diffusion of the Co vacancy along the Σ5 (310)[001] symmetric tilt grain boundary in fluorite CoSi2 by r²SCAN (remark: not checked against measurements) -> excess migration barrier over bulk for the easiest direction -0.02 eV